formula  case  theory  remark  result
aqueous cleavage of the Si-H bond of SiH(SiH3)2-H (a cluster model of silicon) by F⁻ with NH4⁺  3 further explicit waters, etchant at 1 mol/L, its parts already together, associative path  DLPNO-CCSD(T)/CBS//B3LYP-D4 plus ωB97M-V/SMD solvation  this method missed its lab check; the change with temperature is unreliable  log10 of the per-bond transition state theory rate in s⁻¹ at 80 °C with 1 M preformed etchant complex -4.4
pristine Ru(0001)  reaction Hf(NEtMe)4 → Hf(NEtMe)3* + NEtMe* (Hf(NEtMe)4 = tetrakis(ethylmethylamido)hafnium) at a full inhibitor layer of butanal (bound by butanal → C4H7O* + ½ H2; 3.8 per nm²), less one molecule per cell,, 1.57 nm² cell, gas at 10 Pa  transition-state theory on optB88-vdW//r2SCAN+rVV10  not checked against measurements; the product can fall back, so it assumes a further step that takes 1 s; with estimated vibrations  log10 of the net turnover frequency in s⁻¹ at 150 °C, neglecting competing reactions -9.5; log10 of the net turnover frequency in s⁻¹ at 250 °C, neglecting competing reactions -9.0; log10 of the net turnover frequency in s⁻¹ at 350 °C, neglecting competing reactions -8.9